Computed values

triclinic AuCoF₆ in P1̄, no. 2, sheet, 1-layer-thick film by rVV10 → magnetization M 0.50 μB per atom